First-principles data

[TASK] an Al vacancy near the interface of Al2O3 on Al0.25Ga0.75N(0001), 3.4 Å into the Al0.25Ga0.75N from interface 1, the Ga face, (0001), of Al0.25Ga0.75N against Al2O3, at a site bonded to 4 N (remark: one site in one model; a broken-symmetry spin state; the same calculation in HSE06 missed its lab check): Fermi level position above the Al₀.₂₅Ga₀.₇₅N VBM where the stable charge state changes between +1 and 0 = 0.16 eV